BaZn3Ga (I4mm, tetragonal), neutral Zn self-interstitial, 25-atom cell; LDA; near-Fermi-level density of states (DOS, window half-width ≈ 0.4 eV): 0.430 states/eV per atom
HfV3C4 (R-3m); HSE06; near-Fermi-level density of states (DOS, window half-width ≈ 0.4 eV): 0.351 states/eV per atom
La5Ga4Al (P4/mmm, tetragonal); HSE06; near-Fermi-level density of states (DOS, window half-width ≈ 0.4 eV): 0.368 states/eV per atom
rocksalt scandium nitride (Fm-3m, cubic), Re at the Sc position, 1 in 16; PBEsol; near-Fermi-level density of states (DOS, window half-width ≈ 0.4 eV): 0.166 states/eV per atom; electron spin polarization in an energy window around E_F: -0.19 %; M_tot per cell: 1.964 Bohr magnetons; highest spin moment of any atom: 0.850 Bohr magnetons
Hf5ZrGa2O2 (Amm2, orthorhombic); PBEsol; near-Fermi-level density of states (DOS, window half-width ≈ 0.4 eV): 0.524 states/eV per atom; E_mix (ref. Zr3GaO and Hf3GaO, both Cmcm): 1.911 meV atom⁻¹
cubic Laves phase PuIr2, Sc at the Pu position, 1 in 8; r2SCAN; near-Fermi-level density of states (DOS, window half-width ≈ 0.4 eV): 1.616 states/eV per atom; electron spin polarization in an energy window around E_F: 69.65 %; M_tot per cell: 33.73 Bohr magnetons; highest spin moment of any atom: 5.183 Bohr magnetons
BaLaTe2 (P4/mmm, tetragonal), Se at the Te position (next to 4 Ba and 2 La), 1 in 16; r2SCAN+SOC; near-Fermi-level density of states (DOS, window half-width ≈ 0.4 eV): 0.555 states/eV per atom
Ba2YPdO6 (Fm-3m, cubic), La at the Y position, 1 in 4; HSE03; near-Fermi-level density of states (DOS, window half-width ≈ 0.4 eV): 0.786 states/eV per atom
WTiO4 (Pmc2_1, orthorhombic); PBEsol; near-Fermi-level density of states (DOS, window half-width ≈ 0.4 eV): 0.460 states/eV per atom; isotropic shear modulus μ (Hill approximation): 30.04 GPa; polycrystalline Young's modulus (Hill): 71.89 GPa; Poisson's ratio from the Hill-averaged bulk and shear moduli: 0.197; longitudinal wave speed c_L in a polycrystal: 3.990 km/s; aggregate shear-wave velocity V_S: 2.452 km/s
Pt7Cu (Fm-3m), Ge substituting for Cu, 1 in 4; r2SCAN; near-Fermi-level density of states (DOS, window half-width ≈ 0.4 eV): 1.065 states/eV per atom
VPd6Cu5 (C2/m, monoclinic), Ag at the Cu position (site 3 of 3), 1 in 15; HSE06 (remark: doubtful: it relaxed to a cell whose proportions differ from the given one's by over 8%); near-Fermi-level density of states (DOS, window half-width ≈ 0.4 eV): 0.372 states/eV per atom
ZrNi4In (F-43m, cubic), Au at the Ni position, 1 in 16; HSE06; near-Fermi-level density of states (DOS, window half-width ≈ 0.4 eV): 0.593 states/eV per atom
Ni2Zr2Ge3 (P2_1/m, monoclinic), Mn at the Ni position, 1 in 8; PBEsol; near-Fermi-level density of states (DOS, window half-width ≈ 0.4 eV): 0.472 states/eV per atom
HfTaSnSe6 (P3m1, trigonal), Bi at the Sn position, 1 in 4; r2SCAN+D3(BJ); near-Fermi-level density of states (DOS, window half-width ≈ 0.4 eV): 0.284 states/eV per atom
Lu5Sn3O (Fmmm, orthorhombic); r2SCAN; near-Fermi-level density of states (DOS, window half-width ≈ 0.4 eV): 0.536 states/eV per atom
NbNi7 (P-6m2), neutral Ni vacancy (site 3 of 3), 24-atom cell; r2SCAN (remark: doubtful: the average over energy may be far from the value at the Fermi level itself, and can even change the other way); near-Fermi-level density of states (DOS, window half-width ≈ 0.4 eV): 1.356 states/eV per atom
TaAu2Cu (P4/mmm, tetragonal); BEEF-vdW; near-Fermi-level density of states (DOS, window half-width ≈ 0.4 eV): 0.553 states/eV per atom
Rh6PtGa (C2/m, monoclinic), neutral Ga antisite on the Rh site (next to 2 Ga, 2 Pt and 8 Rh), 32-atom cell; r2SCAN; near-Fermi-level density of states (DOS, window half-width ≈ 0.4 eV): 1.085 states/eV per atom
Fe7NiB4 (Amm2), neutral Fe vacancy (site 1 of 5), 36-atom cell; r2SCAN+rVV10; near-Fermi-level density of states (DOS, window half-width ≈ 0.4 eV): 0.439 states/eV per atom; electron spin polarization in an energy window around E_F: -40.12 %; M_tot per cell: 47.51 Bohr magnetons; highest spin moment of any atom: 2.709 Bohr magnetons
Co2AlSi2 (P-3m1, trigonal); BEEF-vdW; near-Fermi-level density of states (DOS, window half-width ≈ 0.4 eV): 0.354 states/eV per atom
ScHf3Ir12 (P4/mmm, tetragonal), neutral Ir vacancy (site 1 of 5), 32-atom cell; r2SCAN; near-Fermi-level density of states (DOS, window half-width ≈ 0.4 eV): 0.779 states/eV per atom
FePtPdCu (I-4m2), Co substituting for Pd, 1 in 8; r2SCAN+rVV10; near-Fermi-level density of states (DOS, window half-width ≈ 0.4 eV): 0.413 states/eV per atom; electron spin polarization in an energy window around E_F: -40.97 %; M_tot per cell: 33.11 Bohr magnetons; highest spin moment of any atom: 3.450 Bohr magnetons
Pd5Cu2Sb (Fmmm, orthorhombic); r2SCAN+SOC; near-Fermi-level density of states (DOS, window half-width ≈ 0.4 eV): 0.486 states/eV per atom
B2 IrAl (Pm-3m, cubic), Pt at the Al position, 1 in 16; PBEsol; near-Fermi-level density of states (DOS, window half-width ≈ 0.4 eV): 0.270 states/eV per atom
BaRh3Ge2 (P6/mmm, hexagonal), Y at the Ba position, 1 in 6; HISS; near-Fermi-level density of states (DOS, window half-width ≈ 0.4 eV): 0.243 states/eV per atom
Rh2Cd5 (Pbam), neutral Rh vacancy, 28-atom cell; HSE06; near-Fermi-level density of states (DOS, window half-width ≈ 0.4 eV): 0.338 states/eV per atom
D022 titanium trialuminide, Fe at the Ti position, 1 in 9; r2SCAN+rVV10; near-Fermi-level density of states (DOS, window half-width ≈ 0.4 eV): 0.411 states/eV per atom; electron spin polarization in an energy window around E_F: -0.43 %; M_tot per cell: 2.732 Bohr magnetons; highest spin moment of any atom: 2.481 Bohr magnetons
Ti4BiN2S (P-6m2, hexagonal), neutral Ti antisite on the Bi site, 32-atom cell; LDA; near-Fermi-level density of states (DOS, window half-width ≈ 0.4 eV): 0.581 states/eV per atom
Sc5GeS5 (C2/m); v2-sregTM; near-Fermi-level density of states (DOS, window half-width ≈ 0.4 eV): 0.224 states/eV per atom
ScZr2ZnN (P4/mmm, tetragonal); TM; near-Fermi-level density of states (DOS, window half-width ≈ 0.4 eV): 0.466 states/eV per atom
Co2HfCSi (Cmcm), neutral C interstitial, 30-atom cell; TASK; near-Fermi-level density of states (DOS, window half-width ≈ 0.4 eV): 0.597 states/eV per atom
Ge7C (Pmm2), Al substituting for Ge (site 1 of 5), 1 in 56; LDA; near-Fermi-level density of states (DOS, window half-width ≈ 0.4 eV): 0.086 states/eV per atom